DFT results

K$_2$AlH$_5$ in P4/mmm, no. 123 | N12 | lowest optical phonon frequency at Γ (imaginary shown as negative) 92.85 1/cm
ScCoNiB$_2$ in I$\bar{4}$m2, no. 119 | r²SCAN+rVV10 | ρ$_0$ × λ (∥ c) 6.820 10⁻¹⁶ Ω m²
Nb$_2$MnRu in Fm$\bar{3}$m, no. 225 | revTPSS | mean Fermi velocity ⟨v$_F$⟩ 3.307 10⁵ m/s
TiCo3B in Pm-3m, on the lattice of ZrCo3B | r²SCAN+SOC (remark: doubtful) | magnetization M 0.59 μB/atom
Fe$_2$Al$_3$ in P$\bar{3}$m1, no. 164, on the lattice of Fe2Ga3 | r2SCAN (remark: without LO-TO splitting) | top zone-centre optical mode 401 1/cm
Cu$_4$SiGeSe$_6$ in Cm, no. 8 | PBEsol | volume per atom 20.7 Å³ per atom
In2SbAs in I-42d | LDA | ΔE$_f$ -0.15 eV atom⁻¹
Sc$_2$ZnGeN$_4$ in I$\bar{4}$, no. 82, +2.4% biaxial strain in the (110) plane, other dimensions held | r²SCAN+D3(BJ)-ATM | calculated E$_g$^dir 3.176 eV